gaseous Ta(CF3)Cl4⁻, doublet, anion of: tetrachloro(trifluoromethyl)tantalum; ωB97X-D3(BJ); largest Cl–Ta–Cl bond angle 125 °
gaseous Ta(tBu)Cl4⁻, doublet, anion of: (tert-butyl)tetrachlorotantalum; ωB97X-D3(BJ); largest Cl–Ta–Cl bond angle 171 °
gaseous TaEtCl4⁻, doublet, anion of: tetrachloro(ethyl)tantalum; ωB97X-D3(BJ); largest Cl–Ta–Cl bond angle 177 °